Computed values

Crystal; Symmetry; Case; Method; E(ε) − E(0) [meV per atom]; Average in-plane stress (σ_xx + σ_yy)/2 (tensile > 0) [GPa]
Cd2Zn4S3Se3; P3m1; +1% biaxial strain in the (10-10) plane, other dimensions held; DFT (PBEsol); 2.068; 1.444